1. Sn2Ge3SeTe4 in No. 160, -0.8% biaxial strain in the (11-20) plane: rev-vdW-DF2 strain energy per atom 0.875 meV atom⁻¹, mean in-plane stress σ∥ (positive = tensile) -0.609 GPa
2. TaNb5Te6 in No. 189: MACE-MPA-0 (machine-learned potential) (remark: doubtful: it relaxed to a cell whose proportions differ from the given one's by over 8%) incompressibility 141 GPa
3. TaNi3 in No. 223: r2SCAN meta-GGA ρ_calc 12.11 g/cm3, mean nearest-neighbour distance 2.373 Å, lattice constant a 4.609 Å, avg. NN distance at the Ta site (12 neighbors) 2.577 Å
4. HfZr2Pd in No. 123: BEEF-vdW heat of formation -0.35 eV/atom
5. PtCu3 in No. 221: DFT (PBEsol) electronic DOS in a window of about ±0.2 eV centered on the Fermi energy 0.488 states/eV per atom, average Fermi velocity 5.543 10⁵ m/s, G_VRH 64.71 GPa, VRH Young's modulus 175.1 GPa, second-order elastic constant C11 245.4 GPa, second-order elastic constant C12 175.3 GPa
6. Y3HfCu2 in No. 123: PET-OMat-S (machine-learned potential) (remark: without LO-TO splitting) highest phonon wavenumber at q = 0 (without LO–TO splitting) 146 1/cm
7. Pt2AuZn3 in No. 123, at 1.5 GPa: DFT (PBEsol) (remark: without LO-TO splitting) highest phonon wavenumber at q = 0 (without LO–TO splitting) 217 1/cm
8. Al6P5As in No. 115: SCAN calculated band gap 1.76 eV
9. W4ZnGeC2 in No. 187: rSCAN heat of formation 0.13 eV/atom
10. Sc5Co4Pt in P4/mmm: r2SCAN+rVV10 heat of formation -0.54 eV/atom
11. Ga5AlAs2Sb4 in No. 156: PET-OMAD-S (machine-learned potential) mean atomic volume 26.7 Å³/atom
12. MgTa2C in No. 194: r2SCAN-L calculated band gap 0.00 eV